DFT results

With DFT-HSE06, we obtain for Ar_{i}^{0} in CdIn4Sb4Se (Cm) (pure-element reservoirs, 30-atom supercell) (remark: doubtful: it includes the strain energy of another functional's geometry) a defect formation enthalpy ΔH_f of 1.91 eV.
With optB88-vdW, we obtain for Ir2Co5(11-20) (R-3m) (thickness t = 6.5 Å) a work function Φ of 4.46 eV.
With SevenNet-0 (machine-learned potential), we obtain for Pd2Au2Al(001) (I4/mmm) (thickness t = 9.0 Å) a surface formation energy of 1.10 J m⁻².
Calculations on CdZrF6 (Fm-3m) with r2SCAN+rVV10 yield a theoretical minimum direct energy gap of 7.155 eV.
With DFT-PBEsol, we obtain for Mo2WPt6Cu2Ni (Amm2) an E_form of -0.27 eV atom⁻¹.
Calculations on ZrCu2Ga (Fm-3m) with DFT-PBEsol (remark: without LO-TO splitting) yield an ω_max(Γ) of 214 cm^-1.
With rVV10+SOC, we obtain for MnTe2 (P-3m1) a DOS near E_F (about ±0.2 eV) of 0.571 states/eV per atom, a maximum local spin moment of 3.247 μ_B and a maximum absolute site-resolved orbital moment m_orb of 0.076 μ_B. As measured, MnTe2 (pyrite, Pa-3) has an ordered moment of 5 μB (for Mn).
Calculations on YAg2GaAl (P4/nmm) with DFT-PBEsol yield a cell volume per atom of 19.2 Å³/atom.
With MS-PBEl, we obtain for Ni_{Fe} in W2FeB2 (P4/mbm) (sublattice concentration 1/6) a DOS near E_F (about ±0.4 eV) of 0.409 states/eV per atom, a spin polarisation near the Fermi level of -10.54 %, a net spin magnetic moment per cell of 9.554 μ_B and a maximum local spin moment of 1.782 μ_B.
Calculations on P_{Al}^{0} (site 3 of 3) in GaAl3As2P2 (Pm) (periodic cell with 32 atoms) with DFT-r2SCAN yield an average outward movement of the atoms coordinating the defect site of 0.060 Å and a maximum host-atom displacement Δr_max of 0.117 Å.
With optPBE-vdW, we obtain for Co substituting for Cr in WMo3CrC5 (Amm2) (1 in 5) (remark: doubtful: it includes the strain energy of another functional's geometry) a substitutional energy of 1.64 eV.
With DFT-HSE06, we obtain for O substituting for F (site 1 of 3) in CaPdF5 (C2/c) (10% O) a theoretical largest spacing between adjacent energy levels near the Fermi level of 2.864 eV, a theoretical HOMO-LUMO gap of 2.172 eV, a net spin magnetic moment per cell of 1 μ_B and a maximum local spin moment of 0.664 μ_B.